gaseous SiH(OMe)3⁺, doublet, cation of: trimethoxysilane
functional: ωB97X-D3(BJ)
ZPE correction: 3.669 eV

gaseous AlH(SiH3)⁺, singlet, cation of: hydrido(silyl)aluminium
functional: ωB97X-D3(BJ)
ZPE correction: 0.849 eV
lowest harmonic frequency: 324 cm⁻¹
harmonic wavenumber of the highest-frequency mode: 2308 cm⁻¹

gaseous RuO2F2⁺, doublet, cation of: difluorodioxoruthenium
functional: ωB97X-D3(BJ)
ZPE correction: 0.314 eV
lowest harmonic frequency: 192 cm⁻¹
harmonic wavenumber of the highest-frequency mode: 1132 cm⁻¹

gaseous TaI4, name: tantalum tetraiodide
functional: ωB97X-D3(BJ)
ZPE correction: 0.069 eV
harmonic wavenumber of the highest-frequency mode: 250 cm⁻¹

gaseous ZnClI, name: chloroiodozinc
functional: ωB97X-D3(BJ)
ZPE correction: 0.054 eV

gaseous S2Cl2⁺, doublet, cation of: disulfur dichloride
functional: ωB97X-D3(BJ)
ZPE correction: 0.140 eV

gaseous ZrBr2⁻, doublet, anion of: zirconium dibromide
functional: ωB97X-D3(BJ)
remark: a ground state's spin is unsure
ZPE correction: 0.034 eV

gaseous c-C4F8, name: octafluorocyclobutane
functional: ωB97X-D3(BJ)
ZPE correction: 1.313 eV